DFT results

PBE+D3(BJ) gives MoWP2Br2 in P-6m2 a density ρ of 7.732 g/cm³, an average distance from each atom to its closest neighbor of 2.538 Å, a lattice parameter a of 3.194 Å, a c-axis lattice parameter of 12.19 Å and a ⟨dNN⟩ (W site, 6-fold coordination) of 2.447 Å.